Calculated properties

Crystal, Case, Functional, Remark, Vacuum work function [eV]
NbS₂, "ultrathin sheet, +2% in-plane uniaxial strain perpendicular to the shortest lattice vector", r2SCAN, -, 5.42
Si₅P, "ultrathin sheet, constrained to the As₅P lattice", r2SCAN, doubtful: it relaxed to a cell whose proportions differ from the given one's by over 8%, 4.62
OsReO₆, "ultrathin sheet, biaxially strained in plane by +3.2%", r2SCAN+rVV10, doubtful, 6.25
WReSeS₃, ultrathin sheet, LDA, doubtful, 4.39